## Zr₂TaTiSi₈ in C222
DFT (PBEsol) results
mean separation ⟨d⟩ between tantalum and its 10 closest neighbors: 2.755 Å

## Ti2TaVSi8 in C222
DFT (PBEsol) results
mean separation ⟨d⟩ between tantalum and its 10 closest neighbors: 2.677 Å

## TaWMo₂Ge₄Si₄ in Imm2
DFT (PBE) results
mean separation ⟨d⟩ between tantalum and its 10 closest neighbors: 2.707 Å